Computed values

formula, space group, method, remark, result
In6P4AsSb, P3m1, DFT-PBEsol, without LO-TO splitting, highest Γ-point phonon frequency 319 cm^-1
MoSrAsO6, "P312, trigonal", PET-OMat-S (machine-learned potential), -, bulk modulus B0 96 GPa
Ni2Ti, "Fd-3m, cubic", DFT-r2SCAN, -, ρ 7.479 g/cm³; mean distance to the closest neighbouring atom 2.485 Å; unit cell dimension a 6.646 Å; average distance from the Ti site to its 16 nearest neighbors 2.786 Å
CsYTe2, P-3m1, DFT-PBEsol, -, "lowest zone-center optical phonon frequency (negative if imaginary) 46.51 cm^-1; average high-frequency dielectric constant 6.826; lattice thermal conductivity at 300 K, averaged over x, y and z 1.724 W/m-K; κL (⊥ c, 300 K) 1.917 W/m-K; c-axis component of the lattice thermal conductivity tensor at 300 K 1.340 W/m-K; average κL at 300 K (isotopically pure) 1.730 W/m-K"